compound; symmetry; system; functional; remark; result
Ga7Te10; R32; -; HSE06; -; undoped Seebeck coefficient with scattering by density of states (900 K) -369 μV/K
RbDyZnTe3; Cmcm; at 300 K; r2SCAN+rVV10; -; "median free path (heat carriers) 16 nm; median speed (heat carriers) 1.4 km/s; median lifetime (heat carriers) 11 ps"
GaPOS3; P1; -; r²SCAN; signs depend on the cell's orientation; "Pockels coefficient (r52) -3.95 pm/V; Pockels coefficient (r41) -2.93 pm/V; Pockels coefficient (r63) -2.93 pm/V; Pockels coefficient (r22) -2.31 pm/V; Pockels coefficient (r51) -1.62 pm/V; Pockels coefficient (r23) 1.46 pm/V"
CoPdTeO6; P-31c; -; r2SCAN+U; -; "mean on site force constant (Co) 119 N/m; mean on site force constant (Pd) 660 N/m; mean on site force constant (Te) 672 N/m; mean on site force constant (O) 244 N/m"
BaHBr; P4/nmm; at 600 K; r2SCAN+rVV10; -; "cubic forces at classical thermal displacements percent of harmonic 29; four phonon percent of heat carrying phonons scattering 26; tunnelling percent of conductivity 11"
Mg2ZnP2; P3m1; -; r²SCAN; -; "elastic constant (C11) 142 GPa; elastic constant (C12) 52.4 GPa; elastic constant (C13) 37.9 GPa; elastic constant (C33) 108 GPa; elastic constant (C44) 27.7 GPa; elastic constant (C14) -12.5 GPa"
BaPtGe; P2_13; -; r2SCAN + SOC; The undoped crystal's own electrons and holes change the coefficient by 10 μV/K or more up to 10²¹ per cm³ at 300 K, up to 10²¹ at 600 K and up to 10²¹ at 900 K, and the second set's often at heavier doping and lower temperature too. Those values hang on the overlap, and on giving electrons and holes the same relaxation time. HSE06 gives these bands no gap; "undoped Seebeck coefficient (300 K) 6 μV/K; undoped Seebeck coefficient (600 K) 11 μV/K; undoped Seebeck coefficient (900 K) 16 μV/K"
tetragonal thallium indium ditelluride; I4/mcm; free holes; HSE06 + SOC; -; "Seebeck coefficient at 300 K (doping 1e+18 per cm³) 398 μV/K; Seebeck coefficient at 300 K (doping 1e+19 per cm³) 207 μV/K; Seebeck coefficient at 300 K (doping 1e+20 per cm³) 63 μV/K"
AuGeAs; C2; at 600 K; r²SCAN; -; "frequency below which heat is carried in 100 nm grains (50%) 52 cm-1; frequency below which heat is carried in 100 nm grains (90%) 105 cm-1"
rock-salt erbium antimonide; -; -; HSE06; -; "undoped Seebeck coefficient (300 K) -5 μV/K; undoped Seebeck coefficient (600 K) -9 μV/K; undoped Seebeck coefficient (900 K) -13 μV/K"
ZnMnO2; Pna2_1; -; r2SCAN+U and HSE06; -; "largest shear thickness coupling k2 17.9 %; largest clamped film e31f 1.32 C/m²; largest harvesting figure 20.1 GPa"
nitratine (sodium nitrate); -; free holes; HSE06 + SOC; The holes are so heavy that they may hop rather than move in bands, which the calculation assumes; "highest power factor over relaxation time (300 K) 27 ×10¹⁰ W/(m K² s); highest power factor over relaxation time (600 K) 29 ×10¹⁰ W/(m K² s); highest power factor over relaxation time (900 K) 26 ×10¹⁰ W/(m K² s)"
ZnSeF; C2; at 300 K; r²SCAN; -; "median speed (heat carriers along the worst direction) 1.2 km/s; median lifetime (heat carriers along the worst direction) 10 ps"
ZrSnO4; I-4m2; conduction-band electrons; r2SCAN + SOC; -; "Seebeck coefficient at 600 K (doping 1e+18 per cm³) -494 μV/K; Seebeck coefficient at 600 K (doping 1e+19 per cm³) -299 μV/K; Seebeck coefficient at 600 K (doping 1e+20 per cm³) -125 μV/K"
AgAlTeS; I2_12_12_1; -; r2SCAN + SOC; -; undoped Seebeck coefficient with scattering by density of states (900 K) -818 μV/K
PbZr3O7; P2_1/m; conduction-band electrons; HSE06 + SOC; -; "Seebeck coefficient at 600 K (doping 1e+18 per cm³) -612 μV/K; Seebeck coefficient at 600 K (doping 1e+19 per cm³) -414 μV/K; Seebeck coefficient at 600 K (doping 1e+20 per cm³) -222 μV/K; Seebeck coefficient at 600 K (doping 1e+21 per cm³) -54 μV/K"
SrRu3O9; P21/m; at 600 K; r²SCAN; -; "lattice thermal conductivity 3.5 W/(m K); isotopically pure lattice thermal conductivity 3.5 W/(m K); lattice thermal conductivity in 100 nm grains 2.9 W/(m K); lattice thermal diffusivity 1.1 mm²/s; isochoric heat capacity 3.15 MJ/(m³ K); heat capacity weighted anharmonic linewidth percent of frequency 4.9"
CuSO4; Pnma; at 600 K; r²SCAN; -; "lattice thermal conductivity 1.5 W/(m K); isotopically pure lattice thermal conductivity 1.5 W/(m K); lattice thermal conductivity in 100 nm grains 1.4 W/(m K); lattice thermal diffusivity 0.47 mm²/s; isochoric heat capacity 3.14 MJ/(m³ K); heat capacity weighted anharmonic linewidth percent of frequency 7.0"
Na4(AsO4)(OH); Pnma; -; r²SCAN; -; "highest phonon frequency 3775 cm-1; mean phonon frequency 429 cm-1; Debye temperature of the mean phonon frequency 823 K; widest phonon gap 2884 cm-1; zero point energy 79.8 meV/atom; isochoric specific heat at 298 K 0.854 J/(g K)"
Ca2LaNbO6; Pc; -; r²SCAN; -; isochoric specific heat at 298 K 0.494 J/(g K)
AgCu2SbS4; I-42m; electrons; r2SCAN + SOC; The undoped crystal's own electrons and holes change the coefficient by 10 μV/K or more up to 10¹⁸ per cm³ at 300 K, up to 10¹⁹ at 600 K and up to 10²⁰ at 900 K, and the second set's often at heavier doping and lower temperature too. Those values hang on the gap, and on giving electrons and holes the same relaxation time. r2SCAN usually makes a gap too narrow. HSE06 gives these bands a gap of 0.72 eV; "Seebeck coefficient at 900 K (doping 1e+18 per cm³) -9 μV/K; Seebeck coefficient at 900 K (doping 1e+19 per cm³) -30 μV/K; Seebeck coefficient at 900 K (doping 1e+20 per cm³) -136 μV/K; Seebeck coefficient at 900 K (doping 1e+21 per cm³) -99 μV/K"
Cu2HgSnTeS3; Cm; holes; r2SCAN + SOC; The undoped crystal's own electrons and holes change the coefficient by 10 μV/K or more up to 10¹⁹ per cm³ at 300 K, up to 10²⁰ at 600 K and up to 10²⁰ at 900 K, and the second set's often at heavier doping and lower temperature too. Those values, of which some even have their sign reversed, hang on the gap, and on giving electrons and holes the same relaxation time. r2SCAN usually makes a gap too narrow. HSE06 gives these bands a gap of 0.51 eV; "Seebeck coefficient at 600 K (doping 1e+18 per cm³) -61 μV/K; Seebeck coefficient at 600 K (doping 1e+19 per cm³) -9 μV/K; Seebeck coefficient at 600 K (doping 1e+20 per cm³) 210 μV/K; Seebeck coefficient at 600 K (doping 1e+21 per cm³) 123 μV/K"
ZnBeSe2; Pna2_1; conduction-band electrons; r2SCAN + SOC; -; "Seebeck coefficient at 600 K (doping 1e+18 per cm³) -520 μV/K; Seebeck coefficient at 600 K (doping 1e+19 per cm³) -340 μV/K; Seebeck coefficient at 600 K (doping 1e+20 per cm³) -219 μV/K; Seebeck coefficient at 600 K (doping 1e+21 per cm³) -103 μV/K"
Gd3BiO7; Cmcm; -; r²SCAN; -; "vibrational free energy (50 K) 55 meV/atom; vibrational free energy (100 K) 53 meV/atom; vibrational free energy (200 K) 41 meV/atom; vibrational free energy (298 K) 20 meV/atom; vibrational free energy (600 K) -81 meV/atom; vibrational free energy (1000 K) -272 meV/atom"